Calculated properties

r2SCAN meta-GGA gives a neutral missing Cu atom in PdAu$_3$Cu$_2$In$_3$ (space group #189) (27 atoms per supercell) a density of states within about 0.4 eV of the Fermi level of 0.348 states/eV per atom. PET-OMAD-S (machine-learned potential) gives Nb2WSiGe5 (space group C2) a transverse speed of sound in a polycrystal of 3.447 km/s and an elastic Debye temperature of 458.1 K. MS-PBEl predicts that YTi$_2$Ru$_3$ (space group #123) (remark: doubtful: it includes the strain energy of another functional's geometry) has a formation energy of -0.60 eV per atom. HSE06 hybrid DFT predicts that LaYMg$_4$Cd$_2$ (space group #123) has an elastic constant C33 of 63.94 GPa, an elastic constant C44 of 35.34 GPa, a highest zone-centre vibration of the computed cell of 234.9 cm⁻¹, an energy of mixing from LaYCd6 and LaYMg6 in the P4/mmm structure of 15.29 meV/atom, a Poisson's ratio (Hill average) of 0.245 and a longitudinal speed of sound in a polycrystal of 4.119 km/s. HSE06 hybrid DFT gives a Hg-on-Au substitution in BaAu$_3$Ga$_2$ (space group #191) (site fraction 1/18) a substitution energy of 0.45 eV. r2SCAN meta-GGA gives a Te-on-Li substitution in trigonal lithium niobate (site fraction 1/8) a substitution energy of 8.73 eV. r2SCAN meta-GGA predicts that a neutral C interstitial in Y$_3$IrAl$_3$SnGe (space group #143) (27 atoms per supercell) has a largest shift of a host atom of 0.265 Å. r2SCAN+rVV10 predicts that a BaAu$_5$(10-10) slab (space group #191) (t$_{film}$ = 16.0 Å) (remark: doubtful: it includes the strain energy of another functional's geometry) has a surface energy of 1.20 J/m². r2SCAN meta-GGA gives a neutral missing La atom (next to 3 Bi and 3 Te) in La$_6$Bi$_3$SbTe$_2$ (space group #12) (36 atoms per supercell) a mean outward shift of the defect site's first shell of neighbours of 0.019 Å and a largest shift of a host atom of 0.060 Å. r2SCAN meta-GGA predicts that a Pd$_3$Ag$_2$S(001) slab (space group #213) (t$_{film}$ = 3.6 Å) has a density of states within about 0.2 eV of the Fermi level of 0.324 states/eV per atom. SevenNet-0 (machine-learned potential) predicts that a neutral missing Ga atom in Ca$_2$AuGa (space group #123) (32-site supercell, all Δμ = 0 relative to the elemental phases) has a formation energy of 0.69 eV. r2SCAN+SOC predicts that a MgZr$_6$Bi$_2$(10-10) slab (space group #189) (t$_{film}$ = 6.7 Å) has a density of states within about 0.2 eV of the Fermi level of 1.323 states/eV per atom.